Calculated properties

Calculations on the oxygen-nitrogen pair (Oᵢ–N_C) in 4H-CSi (ground-state structure at each charge state q) with r2SCAN meta-GGA (remark: its two charges lie on unlike sites or axes; not checked against measurements) yield a transition level ε(+1/-1) measured from the VBM of 1.41 eV, a pressure coefficient of the energy separation from the VBM up to the (+1/-1) level of 1 meV/GPa and a rate of change with pressure of E_C − E_T for the (+1/-1) level of 1 meV/GPa.
Calculations on an In atom (bonded to 6 O; to 5 O without the defect; 3.82 Å from the defect) at an O vacancy (charge 0; the missing O was bonded to 1 Ga and 3 Zn; nearest metals Zn at 1.4 Å, Zn at 1.6 Å, Zn at 2.0 Å, Ga at 2.5 Å and Zn at 2.9 Å) in In-Ga-Zn oxide (amorphous, 1:3:6 metal atomic ratio) with HSE06 on r2SCAN geometries (remark: such values missed their lab check, which had only other elements; a learned potential made the glass) yield a ¹¹⁵In quadrupolar coupling constant C_Q of 220 MHz.